According to r2SCAN, La3Pt2Au4 [P-62m] has a bulk modulus of 97 GPa.